Calculated properties

With MACE-MPA-0 (machine-learned potential), we obtain for a neutral zinc-site vacancy (5-fold site) in monoclinic Zn5AuY2 in P2_1/m, No. 11 (relative to the pure elements, supercell of 32 atoms) a defect formation energy of 1.05 eV.
With r2SCAN, we obtain for orthorhombic SnAuAg7 in Imm2, No. 44 an energy of formation of -0.01 eV/atom.
Calculations on Si substituting for Al in Co3PtAl4 in P4/mmm (1 in 16) with PBEsol yield a density of states within about 0.4 eV of the Fermi level of 0.484 states/eV per atom.
Calculations on a fluorine-on-oxygen substitution (next to 2 Zr) in trigonal TaZr2Ba3O9 in P-3m1, No. 164 (1 in every 18 substituted) with PBEsol yield a substitution energy of 0.90 eV.